Simulation summary

* ordered PbSe0.5Te0.5 in P4/mmm: PET-OMAD-S (machine-learned potential) energy relative to the Imma order 12.97 meV/atom